Calculated properties

r²SCAN gives AsMg2Pd8 (No. 71) an average interband dielectric loss factor ε″ over the 800–2500 nm band of 41.
r²SCAN gives TiRhGe (Ima2) a formation energy per atom of -0.8 eV atom⁻¹.